{"compound": "trigonal HfZr2Se6", "space_group": "P-31c", "system": "under biaxial strain of +2% in the (0001) plane, other dimensions fixed", "method": "HSE12s", "computed minimum direct energy gap [eV]": 1.826}
{"compound": "MgCd4SeTe4", "space_group": "R3m", "method": "HSE", "computed minimum direct energy gap [eV]": 1.357}
{"compound": "monoclinic HfZrSeO5", "space_group": "Pm", "method": "HSE06+D3(BJ)", "computed minimum direct energy gap [eV]": 2.025}
{"compound": "trigonal TiZr3S4Se4", "space_group": "P3m1", "method": "HSEsol", "computed minimum direct energy gap [eV]": 0.958}
{"compound": "TlRbLi2TeSe", "space_group": "Pm", "system": "+3% biaxial strain in the (001) plane, other dimensions held", "method": "HSE", "computed minimum direct energy gap [eV]": 2.265}
{"compound": "anticotunnite lithium oxide", "system": "at a pressure of 4 GPa", "method": "HSE", "computed minimum direct energy gap [eV]": 8.028, "hole conductivity effective mass (directional harmonic mean) [m₀]": 1.418}
{"compound": "orthorhombic Mg2Zn3Se4Te", "space_group": "Imm2", "method": "HSE", "computed minimum direct energy gap [eV]": 2.302}
{"compound": "orthorhombic SrAg2GeS4", "space_group": "Pmn21", "method": "HSE", "computed minimum direct energy gap [eV]": 2.708}
{"compound": "orthorhombic Ba3ZrTi2O9", "space_group": "Pmm2", "system": "at a pressure of 1.5 GPa", "method": "GGA-PBEsol", "computed minimum direct energy gap [eV]": 2.480}
{"compound": "monoclinic C6H5ClN2O2", "space_group": "Pc", "system": "at a pressure of 1.5 GPa", "method": "revPBE0", "computed minimum direct energy gap [eV]": 3.072}
{"compound": "monoclinic Sn2HfF8", "space_group": "C2/m", "system": "-0.75% (001) biaxial strain", "method": "GW (G0W0@HSE06)", "computed minimum direct energy gap [eV]": 6.933}
{"compound": "Sr2PbB3P3O15", "space_group": "C2", "system": "+1% uniaxial strain along [100]", "method": "HSE", "computed minimum direct energy gap [eV]": 6.863}